First-principles data

TaMo5 (P-3m1) by EAM (force field) => elastic constant C44 117.0 GPa, Poisson's ratio (Hill average) 0.307, longitudinal speed of sound in a polycrystal 5.980 km/s, transverse speed of sound in a polycrystal 3.153 km/s, elastic Debye temperature 417.1 K
Ge2Si7C (R3m) by PET-OMat-S (machine-learned potential) => elastic constant C44 52.89 GPa, Poisson's ratio (Hill average) 0.239, Vickers hardness (empirical estimate) 8.253 GPa, longitudinal speed of sound in a polycrystal 7.160 km/s, transverse speed of sound in a polycrystal 4.193 km/s, elastic Debye temperature 519.6 K